Simulation summary

Q: What does r2SCAN give for the (100) surface plane of yttrium aluminum nitride Y2AlN3 (space group Pnma)?
A: The surface energy σ is 1.5 J/m^2.